Simulation summary

r2SCAN meta-GGA gives YAgGe (space group P-62m) an enthalpy of formation of -0.7 eV atom⁻¹.
r2SCAN+rVV10 gives AlInMgTe$_4$ (space group I$\bar{4}$) an enthalpy of formation of -0.7 eV atom⁻¹.
r2SCAN meta-GGA predicts that Mg$_3$BaO$_4$ (space group Pm$\bar{3}$m) has an enthalpy of formation of -2.2 eV atom⁻¹.
r2SCAN meta-GGA gives CoPrGe (space group P4/nmm) (spin-paired calculation) an enthalpy of formation of -0.5 eV atom⁻¹.
r2SCAN+U predicts that Fe$_6$BeZnCa$_8$Si$_{16}$O$_{48}$ (space group C2) has an enthalpy of formation of -3.0 eV atom⁻¹.
r2SCAN+rVV10 gives TlPd$_2$Te (space group Pmma) an enthalpy of formation of -0.3 eV atom⁻¹.
r2SCAN meta-GGA gives SnPdSe$_2$ (space group Pbcm) an enthalpy of formation of -0.4 eV atom⁻¹.
GGA-PBEsol gives Ba7ScW8O32 (space group P1) an enthalpy of formation of -2.6 eV atom⁻¹.
HSE06 hybrid DFT gives CoLa$_4$O$_8$ (space group Cmmm) an enthalpy of formation of -2.9 eV atom⁻¹.
HSE06 hybrid DFT gives MoK$_2$O$_4$ (space group C2/m) an enthalpy of formation of -2.1 eV atom⁻¹. As measured, it has a formation enthalpy of -1497.9 kJ/mol.
r2SCAN+U gives MgMnTiP$_3$O$_{12}$ (space group Cc) an enthalpy of formation of -2.7 eV atom⁻¹.
r2SCAN+rVV10 gives Co2Ta9S6 (space group P-62m) an enthalpy of formation of -0.8 eV atom⁻¹.
r2SCAN meta-GGA gives Ga$_8$Pd$_{16}$RuZr$_7$ (space group Fm$\bar{3}$m) an enthalpy of formation of -0.7 eV atom⁻¹.
r2SCAN meta-GGA predicts that Ga$_5$CuO$_8$ (space group F$\bar{4}$3m) has an enthalpy of formation of -1.8 eV atom⁻¹.
r2SCAN meta-GGA predicts that NiSmP (space group P6$_3$/mmc) has an enthalpy of formation of -1.3 eV atom⁻¹.
r2SCAN meta-GGA predicts that Ti$_9$Mg$_3$O$_{20}$ (space group Cm) has an enthalpy of formation of -3.3 eV atom⁻¹.
r2SCAN+rVV10 predicts that rocksalt HoTe (space group Fm$\bar{3}$m) (spin-paired calculation) has an enthalpy of formation of -1.5 eV atom⁻¹.
r2SCAN+rVV10 predicts that Sn$_2$Cd$_2$Sb$_3$P (space group C2) has an enthalpy of formation of -0.1 eV atom⁻¹.
r2SCAN+rVV10 gives VO(PO4) (space group P4/n) an enthalpy of formation of -2.5 eV atom⁻¹. Experiment gives VO(PO4) (phase not stated) a formation enthalpy of -1658.5 kJ/mol (298 K).
r2SCAN+rVV10 gives W2AlSi3 (space group P3112) an enthalpy of formation of -0.3 eV atom⁻¹.
HSE06+D3 predicts that AsTe$_7$S$_{16}$ (space group R$\bar{3}$m) has an enthalpy of formation of 0.1 eV atom⁻¹.
r2SCAN+rVV10 gives Ag$_3$La$_2$NaTe$_8$ (space group P4mm) an enthalpy of formation of -0.9 eV atom⁻¹.
r2SCAN meta-GGA predicts that Rh2ZnGa (space group P4/mmm) has an enthalpy of formation of -0.7 eV atom⁻¹.
r2SCAN meta-GGA gives Cu2CdSiTeSe3 (space group Cm) an enthalpy of formation of -0.4 eV atom⁻¹.
r2SCAN+rVV10 predicts that CrIn$_{24}$Si$_{11}$S$_{36}$ (space group P1) has an enthalpy of formation of -0.6 eV atom⁻¹.
r2SCAN meta-GGA predicts that Cd$_3$Li$_2$O$_4$ (space group R$\bar{3}$m) has an enthalpy of formation of -1.5 eV atom⁻¹.
HSEsol gives Zr$_7$Ag$_{32}$SiSe$_{32}$ (space group I$\bar{4}$2m) an enthalpy of formation of -0.5 eV atom⁻¹.
r2SCAN meta-GGA gives GaPd$_{14}$Mg (space group P4/mmm) an enthalpy of formation of -0.2 eV atom⁻¹.
r2SCAN meta-GGA gives CoBa$_3$N$_3$ (space group P6$_3$/m) (spin-paired calculation) an enthalpy of formation of -0.6 eV atom⁻¹.
r2SCAN+rVV10 gives Sn$_3$InTe$_4$ (space group P4/mmm) an enthalpy of formation of -0.3 eV atom⁻¹.
r2SCAN+rVV10 gives V$_2$InO$_6$ (space group C2/m) an enthalpy of formation of -2.4 eV atom⁻¹.
r2SCAN meta-GGA gives MgLaGe$_2$ (space group I4$_1$/amd) an enthalpy of formation of -0.7 eV atom⁻¹.